hybrid DFT (HSE06) run on substitutional N on an O site with added H near the amorphous HfO2/amorphous InGaZn4O7 interface, 6.7 Å into the amorphous InGaZn4O7 from interface 1 (remark: one site in one model; includes a wider rearrangement of the stack; an unsure charge correction; its depth differs with its charge; the passivant doesn't stay bonded at the defect; binding against interstitial H probably comes from the glass's unlike sites, not an attraction; not checked against measurements) finished: binding energy (positive if bound) relative to interstitial H 5.8 Å into the amorphous InGaZn4O7, Fermi level at mid-gap of amorphous InGaZn4O7 = 0.72 eV